DFT results

* S$_3$SeW$_2$ in Cm, No. 8, free-standing 2D crystal, 2-layer: PBE (remark: doubtful) average electron effective mass 0.46 m_e
* B$_2$NP in R3m, No. 160: PBE (remark: doubtful: the gap is so narrow that the bands may be inverted) average electron effective mass 0.41 m_e
* Al$_4$GaIn$_2$O$_{12}$Sc in P1, No. 1: mBJ average electron effective mass 0.46 m_e
* zinc silicon nitride (ZnSiN$_2$) in R3m, No. 160: PBEsol average electron effective mass 0.22 m_e
* InGaSe2 in P63mc: optB88-vdW average electron effective mass 0.07 m_e
* Lu$_2$O$_7$ScTa in Ama2, No. 40: r²SCAN average electron effective mass 1.24 m_e
* BiNaO$_6$TiZr in Cm, No. 8: PBEsol+U average electron effective mass 1.73 m_e
* AlGaN$_4$ScY in P2/m, No. 10: PBEsol average electron effective mass 0.14 m_e
* LaNbOPb$_2$S$_5$ in Pmm2, No. 25: PBE average electron effective mass 0.39 m_e
* AlGaO$_6$Zn$_3$ in Pm, No. 6: PBE average electron effective mass 0.22 m_e
* CaCdO$_6$Sn$_2$ in R3, No. 146: PBE average electron effective mass 0.25 m_e
* Mg$_3$PbS$_3$Se$_3$Sn$_2$ in Cm, No. 8: PBE (remark: doubtful) average electron effective mass 0.29 m_e